Calculated properties

We ran LDA on a neutral Mg-on-Zn antisite in MgZn2Te3 in I-4m2 (30-atom cell, from the pure elements) (remark: doubtful: it includes the strain energy of another functional's geometry) and found that its formation energy E<sub>f</sub> is -0.9 eV.

We ran PBEsol on neutral interstitial C in Hf-Pd-Al compound HfPd<sub>14</sub>Al in P4/mmm (32-atom cell, from the pure elements) and found that its formation energy E<sub>f</sub> is 0.6 eV.

When a neutral C vacancy (site 2 of 2) in Sc3TaNb2C6 in C2/m (36-atom cell, from the pure elements) is calculated with r2SCAN, the formation energy E<sub>f</sub> is 0.9 eV.

We ran PBEsol on neutral antisite Mg on the La sublattice in double perovskite MgLa<sub>2</sub>GeO<sub>6</sub> (30-atom cell, from the pure elements) and found that its formation energy E<sub>f</sub> is 5.4 eV.

When neutral antisite B on the Si sublattice in Co<sub>5</sub>B<sub>2</sub>Si in Fmmm (32-atom cell, from the pure elements) is calculated with PET-OMat-S (machine-learned potential), the formation energy E<sub>f</sub> is 1.0 eV.

We ran r2SCAN on neutral interstitial Cu in zinc-blende TiC (54-atom cell, Ti-rich) and found that its formation energy E<sub>f</sub> is -0.3 eV.

We ran OFR2 on a neutral missing Li atom in sodium lithium actinium phosphide NaLi<sub>2</sub>AcP<sub>2</sub> in P-3m1 (54-atom cell, from the pure elements) (remark: doubtful: it includes the strain energy of another functional's geometry) and found that its formation energy E<sub>f</sub> is 1.7 eV.

When a neutral missing Cu atom (next to 4 Ag, 4 Co and 4 Cu) in Co-Ag-Cu compound CoAgCu<sub>3</sub> in I4mm (25-atom cell, from the pure elements) is calculated with r2SCAN+rVV10 (remark: doubtful: it includes the strain energy of another functional's geometry), the formation energy E<sub>f</sub> is 1.0 eV.

We ran PBEsol on neutral antisite Ta on the Sr sublattice in strontium nickel tantalum oxide Sr<sub>2</sub>NiTaO<sub>6</sub> in I4/m (40-atom cell, from the pure elements) and found that its formation energy E<sub>f</sub> is 1.3 eV.

When neutral antisite Au on the Cu sublattice (next to 12 Cu) in Au-Cu compound AuCu<sub>7</sub> in Fm-3m (32-atom cell, Cu-rich) is calculated with PBEsol, the formation energy E<sub>f</sub> is -0.4 eV.

When a neutral missing P atom in scandium phosphide Sc<sub>7</sub>P<sub>3</sub> in P6<sub>3</sub>mc (40-atom cell, Sc-rich) is calculated with r2SCAN+rVV10, the formation energy E<sub>f</sub> is 0.7 eV.

We ran HSE06 on a neutral missing Ge atom (site 1 of 3) in yttrium nickel germanide YNi<sub>6</sub>Ge<sub>6</sub> in P-31m (39-atom cell, from the pure elements) (remark: doubtful: it includes the strain energy of another functional's geometry) and found that its formation energy E<sub>f</sub> is 1.5 eV.